Calculated properties

AuCu3Sn4 (P2/m)
functional: DFT (PBE)
N(E) within ~0.2 eV of EF: 0.347 states/eV per atom